Task: estimate the RPBE//r2SCAN+rVV10 result for the reaction Zr(CH3)2* + F* + CH4(g) → Zr(CH3)3* + HF(g) at a top Zr atom (originally bonded to 6 F; already out on the surface, 6.4 Å from its lattice site) on fluorinated monoclinic ZrO2(-111), with 18.0 F per nm² (in a rebuilt form of the surface, 1.33 nm² cell) (remark: not checked against measurements; includes a rearrangement of the surface; the last uptake includes an O atom's return to its site; the surface has many rebuilt forms, and lower ones may exist; the surface is metastable, as it has a lower form).
Answer: ligand uptake energy (negative = exothermic) 1.47 eV

Task: estimate the RPBE//r2SCAN+rVV10 result for the reaction Fe* + F* + SiCl4(g) → FeCl* + SiFCl3(g) at a top Fe atom (originally bonded to 5 F) on fivefold-coordinated site on FeF₃(01-12) (in-plane supercell area: 1.33 nm2) (remark: not checked against measurements; a state may be metastable).
Answer: ligand uptake energy (negative = exothermic) -0.23 eV

Task: estimate the rev-vdW-DF2//r2SCAN+rVV10 result for the reaction Ga* + F* + HBr(g) → GaBr* + HF(g) at a top Ga atom (originally bonded to 5 F) on fivefold-coordinated site on GaF₃(01-12) (in-plane supercell area: 2.01 nm2) (remark: not checked against measurements; a state may be metastable).
Answer: ligand uptake energy (negative = exothermic) -0.26 eV

Q: What does rev-vdW-DF2//r2SCAN+rVV10 give for the reaction Zn* + N2H4(g) → Zn(N2H4)* at a top Zn atom (originally bonded to 5 F) on ZnF2(110) (1.65 nm² cell) (remark: not checked against measurements)?
A: The ligand uptake energy (negative = exothermic) is -2.10 eV.

Task: estimate the ωB97M-V//r2SCAN+rVV10 result for the reaction Ba* + TMEDA(g) → Ba(TMEDA)* (TMEDA = tetramethylethylenediamine) at a top Ba atom (originally bonded to 7 F) on (111) facet of BaF₂ (in-plane supercell area: 1.48 nm2) (remark: not checked against measurements).
Answer: ligand uptake energy (negative = exothermic) -0.97 eV

Q: What does HSE06-D3(BJ)//r2SCAN+rVV10 give for the reaction SnH3* + F* + H2(g) → SnH4* + HF(g) at a top Sn atom (originally bonded to 5 O and 1 F) on fluorinated rutile SnO2(110), with 9.3 F per nm² (1.29 nm² cell) (remark: not checked against measurements; a state may be metastable; sensitive to the slab's thickness; the last uptake includes an O atom's return to its site)?
A: The ligand uptake energy (negative = exothermic) is 0.95 eV.

Q: What does HSE06-D3(BJ)//r2SCAN+rVV10 give for the reaction Hf(OCH3)* + F* + CH3OH(g) → Hf(OCH3)2* + HF(g) at a top Hf atom (originally bonded to 6 F) on (-111) facet of HfF₄ (in-plane supercell area: 1.78 nm2) (remark: not checked against measurements; a state may be metastable)?
A: The ligand uptake energy (negative = exothermic) is 0.24 eV.

Task: estimate the ωB97M-V//r2SCAN+rVV10 result for the reaction Y(NMe2)2* + F* + Ga(NMe2)3(g) → Y(NMe2)3* + GaF(NMe2)2(g) at a top Y atom (originally bonded to 3 O and 3 F) on F-covered bixbyite Y₂O₃(111) with 3.1 F atoms per nm² (in-plane supercell area: 1.94 nm2) (remark: not checked against measurements; a state may be metastable).
Answer: ligand uptake energy (negative = exothermic) 1.57 eV

Task: estimate the RPBE//r2SCAN+rVV10 result for the reaction YCl* + F* + HCl(g) → YCl2* + HF(g) at the added Y atom (originally bonded to 6 F) on YF₃(010) surface with one added formula unit of YF₃ (in-plane supercell area: 1.66 nm2) (remark: not checked against measurements).
Answer: ligand uptake energy (negative = exothermic) 0.52 eV

Task: estimate the rev-vdW-DF2//r2SCAN+rVV10 result for the reaction Mn* + Cl* + NH3(g) → Mn(NH2)* + HCl(g) at a top Mn atom (originally bonded to 5 Cl) on MnCl2(10-14) (1.58 nm² cell) (remark: not checked against measurements).
Answer: ligand uptake energy (negative = exothermic) 0.89 eV

Q: What does RPBE//r2SCAN+rVV10 give for the reaction NiH* + F* + H2(g) → NiH2* + HF(g) at a top Ni atom (originally bonded to 5 F) on (110) facet of NiF₂ (in-plane supercell area: 1.20 nm2) (remark: not checked against measurements)?
A: The ligand uptake energy (negative = exothermic) is 0.50 eV.

Task: estimate the HSE06-D3(BJ)//r2SCAN+rVV10 result for the reaction Co* + F* + Hhfac(g) → Co(hfac)* + HF(g) at a top Co atom (originally bonded to 5 F) on CoF2(110) (1.25 nm² cell) (remark: not checked against measurements).
Answer: ligand uptake energy (negative = exothermic) -0.51 eV